DFT results

With HSE06 hybrid DFT, we obtain for Ta$_{4}$Mo$_{3}$ [#166] (remark: doubtful: it includes the strain energy of another functional's geometry) a formation energy per atom of -0.20 eV atom⁻¹.